Computed values

crystal, symmetry, case, functional, strain energy [meV per atom], "average in-plane normal stress (+ tensile, − compressive) [GPa]"
Pb8Se7Te, C2/m, -2% isotropic strain within the (100) plane, r2SCAN meta-GGA, 5.713, -1.517
NbP, I41md, +0.5% isotropic strain within the (001) plane, DFT (PBEsol), 0.987, 2.051
In2Ba3O6, I4/mmm, -2.4% isotropic strain within the (100) plane, CHGNet 0.3.0+D3(BJ) (machine-learned potential), 6.317, -2.696
CsKHfF6, P3m1, -2.4% biaxial strain in the (0001) plane, DFT (PBE), 3.104, -1.171
Sc3In2N5, R-3m, "+2.4% biaxial strain in the (0001) plane, other dimensions held", PET-OMAD-S (machine-learned potential), 18.87, 10.26
Li2NbBiO6, R3, "+3.6% biaxial strain in the (0001) plane, other dimensions held", MACE-MPA-0 (machine-learned potential), 15.18, 5.008
SiO2, Pna21, -1.5% biaxial strain in the (001) plane, PET-MAD-S 1.6 (machine-learned potential), 1.366, -0.930
Nb3Zr2CN4, Immm, -3% isotropic strain within the (001) plane, DFT (PBE), 31.89, -14.96